{"formula": "CdHgZn2Se3Te", "sg": "P1", "xc": "HSE06", "theoretical density [g/cm3]": 6.122, "avg. NN distance rNN [Å]": 2.547, "lattice parameter a [Å]": 6.049, "b [Å]": 6.058, "c-axis lattice parameter [Å]": 7.336, "Cd–neighbour distance averaged over the 4 closest atoms [Å]": 2.700}
{"formula": "Sr2BiCl", "sg": "R-3m", "xc": "HSE06", "theoretical density [g/cm3]": 4.815, "avg. NN distance rNN [Å]": 3.294, "lattice parameter a [Å]": 4.829, "c-axis lattice parameter [Å]": 21.50, "avg. NN distance at the Bi site (6 neighbors) [Å]": 3.273}
{"formula": "CdBe2STe2", "sg": "C222", "xc": "r2SCAN", "theoretical density [g/cm3]": 5.391, "avg. NN distance rNN [Å]": 2.465, "lattice parameter a [Å]": 3.926, "b [Å]": 7.004, "c-axis lattice parameter [Å]": 9.357, "avg. NN distance at the Be site (4 neighbors) [Å]": 2.407}
{"formula": "Al4NP2Sb", "sg": "P3m1", "xc": "r2SCAN", "theoretical density [g/cm3]": 3.221, "avg. NN distance rNN [Å]": 2.232, "lattice parameter a [Å]": 3.797, "c-axis lattice parameter [Å]": 12.62, "average Al-site bond length (first coordination sphere) [Å]": 2.324}